Task: estimate the DFT-HSE06 result for Ruddlesden-Popper Sr2SnO4 in I4/mmm (-2% uniaxial strain along [110]).
Answer: mean transverse strain 0.545 %

Task: estimate the DFT-HSE06 result for AuCs$_{5}$O$_{2}$Te in P4/mmm (-1.5% uniaxial deformation along [001]).
Answer: mean transverse strain 0.489 %

Q: What does DFT-r2SCAN give for CdPb$_{3}$Se$_{4}$ in P4/mmm (-4.5% uniaxial deformation along [110])?
A: The mean transverse strain is 0.578 %.

Task: estimate the DFT-PBEsol result for CoNi$_{2}$RuSi$_{8}$ in R-3m (-3% uniaxial deformation along [1-100]).
Answer: mean transverse strain 1.044 %

Q: What does DFT-r2SCAN give for AuLaPdSn$_{2}$ in P4/nmm (+1.5% uniaxial deformation along [110])?
A: The mean transverse strain is -0.520 %.

Q: What does DFT-r2SCAN give for SeSn$_{3}$Te$_{2}$ in I4/mmm (+0.5% uniaxial deformation along [001])?
A: The mean transverse strain is -0.030 %.

Q: What does DFT-r2SCAN give for Be3CdHg3S7 in R3m (-0.5% uniaxial strain along [0001])?
A: The mean transverse strain is 0.192 %.

Task: estimate the DFT-r2SCAN result for Nb2GaC MAX phase in P63/mmc (-0.5% uniaxial strain along [0001]).
Answer: mean transverse strain 0.169 %